Computed values

* HZO in Pc, Mg_Hf-W_Hf complex, polar orthorhombic phase, Hf and Zr in alternate (001) planes, charge -1, spin 1/2, about C1 symmetry, nucleus: Hf with 7 O at 2.03 to 2.26 Å, 3.81 Å from the atom with the most spin: PBEsol on HSE06 geometries (remark: hardly checked against measurements for such a metal; the isotropic part lacks core polarization) isotropic hyperfine coupling constant of ¹⁷⁷Hf 3.90 MHz, ¹⁷⁷Hf anisotropic hyperfine parameter b (A∥ = a + 2b) 0.41 MHz
* substitutional V at the Si site near the interface between SiO2 and the polar faces of 4H-SiC, interface 2: SiO2 on C-face 4H-SiC(000-1), depth in SiC: 1.3 Å, nearest neighbors of site: 4 C: HISS (remark: one site in one model) defect level (+1/0) above EV of 4H-SiC 0.88 eV, defect level (0/-1) above EV of 4H-SiC 2.22 eV
* clean Ti(0001) surface, Cl atom (in Cl4W; bonded to W, and to 2 Ti of the surface; one of 4 alike) of the adsorbed product of the step WCl5 → WCl4* + Cl*, 0.84 nm⁻² coverage: r²SCAN on r²SCAN+rVV10 geometries (remark: the product may have lower forms) ground-state q_Bader(Cl) -0.72 e, final-state Bader charge of Cl, including the core-hole charge -0.15 e, gain in QTAIM electron population of the adsorbate due to the core hole (exaggerates the charge transfer) 0.66, peak-to-peak variation of the initial-state chlorine 2p3/2 shift among like atoms 0.18 eV
* Si(100)-(2×1) with one OH and one H coadsorbed on each dimer in a non-alternating arrangement along the row, Cl atom (bonded to Si; one of 2 alike) of intact adsorbed SiCl2, 0.85 nm⁻² coverage: r²SCAN ΔSCF on r²SCAN+rVV10 geometries (remark: its lab check passed, but had no case like this; the surface is metastable, as it has a lower form; at best metastable, as a reacted form is lower) BE(Cl 2p3/2) relative to E_vac of the surface prior to adsorption (single-line experimental calibration) 203.26 eV